tetragonal SrPbRu₂O₆ (I4̄2m), +1.6% biaxial strain in the (100) plane by PBE -> volume 12.7 Å³/atom